{"compound": "orthorhombic AsIn₄NP₂", "space_group": "Amm2", "system": "neutral As vacancy (V_{As}), relative to the pure elements, supercell of 32 atoms", "method": "DFT (r2SCAN)", "E_form [eV]": 1.33}
{"compound": "monoclinic Ga₆SeTe₅", "space_group": "Cm", "method": "r2SCAN+D4", "atomic volume [Å³/atom]": 29.7}
{"compound": "PdCuZnAl", "space_group": "F-43m", "system": "(110) surface, 10.6 Å film", "method": "DFT (r2SCAN)", "surface energy γ [J m-2]": 1.36}
{"compound": "tetragonal intermetallic RuCoNi", "space_group": "I4mm", "method": "hybrid DFT (HSE06)", "remark": "doubtful", "net magnetization [μB/atom]": 1.47}
{"compound": "hexagonal intermetallic Pt₂Cu", "space_group": "P6₃/mmc", "system": "(0001) surface plane, 19.7 Å thick film", "method": "hybrid DFT (HSE06)", "remark": "doubtful: it includes the strain energy of another functional's geometry", "surface energy γ [J m-2]": 1.01}
{"compound": "monoclinic Al₃As₂Ga₃P₄", "space_group": "Pm", "system": "neutral Al vacancy (V_{Al}) (site 3 of 3), calculated in a cell of 24 atoms", "method": "DFT-LDA", "calculated widest gap in the density of states around EF [eV]": 0.964, "calculated highest occupied to lowest unoccupied eigenvalue gap [eV]": 0.000}
{"compound": "BaAu2P4", "space_group": "Fddd", "system": "Pb substituting for P, 1 in 16", "method": "vdW-DF2", "remark": "doubtful: it includes the strain energy of another functional's geometry", "energy of substitution [eV]": 1.14}
{"compound": "rhombohedral cesium rubidium copper antimonide Cs₃Rb₂CuSb₂", "space_group": "R3̄m", "system": "neutral Cs vacancy (V_{Cs}) (next to 4 Cs, 3 Cu, 4 Rb and 3 Sb), relative to the pure elements, supercell of 32 atoms", "method": "DFT (PBEsol)", "remark": "doubtful", "E_form [eV]": 1.04}
{"compound": "tetragonal intermetallic Ti₂Fe", "space_group": "I4/mmm", "system": "(110) surface plane, 10.4 Å thick film", "method": "DFT (r2SCAN)", "electron work function [eV]": 4.18}
{"compound": "orthorhombic ordered In₀.₅Ga₀.₅As₀.₅Sb₀.₅", "space_group": "Pmn2₁", "system": "neutral Ga vacancy (V_{Ga}), relative to the pure elements, supercell of 32 atoms", "method": "BEEF-vdW", "remark": "doubtful: it includes the strain energy of another functional's geometry", "E_form [eV]": 1.90}
{"compound": "tetragonal lanthanum gold oxide LaAuO", "space_group": "P4/nmm", "system": "(101) surface plane, 10.6 Å thick film", "method": "MACE-MPA-0+D3(BJ) (machine-learned potential)", "surface energy γ [J m-2]": 1.07}
{"compound": "tetragonal intermetallic Hf₂PdAu₃", "space_group": "P4mm", "method": "MACE-MPA-0 (machine-learned potential)", "atomic volume [Å³/atom]": 18.3}
{"compound": "trigonal Be₃Cd₂Se₃Te₃Zn", "space_group": "P31m", "method": "DFT (PBEsol)", "density ρ [g cm⁻³]": 5.398, "mean nearest-neighbor separation [Å]": 2.364, "lattice parameter a [Å]": 7.036, "lattice constant c [Å]": 6.723, "average distance from Cd to its 4 nearest neighbors [Å]": 2.652, "average distance from Zn to its 4 nearest neighbors [Å]": 2.476}
{"compound": "trigonal intermetallic Y₃NiSn₅", "space_group": "P31m", "method": "DFT (r2SCAN)", "lattice parameter a [Å]": 7.756, "lattice constant c [Å]": 4.220}
{"compound": "cubic intermetallic Ir₃Sn₇", "space_group": "Im3̄m", "system": "Fe dopant on an Ir site (Fe_{Ir}), sublattice concentration 1/12", "method": "hybrid DFT (HSE06)", "energy of substitution [eV]": 2.73}
{"compound": "hcp Sn", "space_group": "P63/mmc", "system": "(0001) surface, 16.0 Å film", "lab value": "Sn (β, I41/amd): work function = 4.39 eV (photoelectric threshold)", "method": "HSE12", "electron work function [eV]": 4.32}
{"compound": "monoclinic NiO₃Si", "space_group": "C2/c", "system": "neutral O vacancy (V_{O}) (site 3 of 3), calculated in a cell of 40 atoms", "method": "r2SCAN+rVV10", "M_tot per cell [Bohr magnetons]": 16, "largest local magnetic moment (spin contribution) [Bohr magnetons]": 1.717}
{"compound": "monoclinic ordered GaP₀.₁₂₅As₀.₅Sb₀.₃₇₅", "space_group": "Cm", "method": "DFT (r2SCAN)", "lattice parameter a [Å]": 26.92, "b-axis length [Å]": 4.115, "lattice constant c [Å]": 7.129}
{"compound": "rhombohedral HSe₂V", "space_group": "R3m", "system": "2D sheet, layer count 5", "method": "HSE06+D3(BJ)", "remark": "doubtful", "ionization energy [eV]": 5.59}
{"compound": "Sc4Pd2Al", "space_group": "R-3m", "system": "(0001) surface, 7.3 Å film", "method": "MS-B86bl", "near-Fermi-level density of states (DOS, window half-width ≈ 0.2 eV) [states/eV per atom]": 0.810}
{"compound": "Cd3Hg2Se2Te3", "space_group": "Cm", "system": "(010) surface, 4.5 Å film", "method": "HSEsol", "ionization energy [eV]": 5.90}
{"compound": "monoclinic ordered SrPb₂Te₁.₅Se₁.₅", "space_group": "C2/m", "method": "HISS", "calculated energy gap [eV]": 1.43}
{"compound": "orthorhombic ordered MgSc₂Sn₀.₅Si₁.₅", "space_group": "Amm2", "method": "PET-OMat-S (machine-learned potential)", "formation enthalpy [eV/atom]": -0.60}
{"compound": "monoclinic lanthanum aluminum oxide LaAl₃O₆", "space_group": "C2/c", "system": "(001) surface plane, 8.2 Å thick film", "method": "DFT (r2SCAN)", "electron affinity χ [eV]": 2.37}